Simulation summary

compound; space group; system; functional; mean NN distance [Å]; slab thickness d between the centres of the outermost atoms [Å]; minimum distance between any two atoms [Å]
manganese aluminum; Pmma, no. 51; (100)-oriented surface, thickness t = 14.9 Å; GGA-PBEsol; 2.562; 13.04; 2.549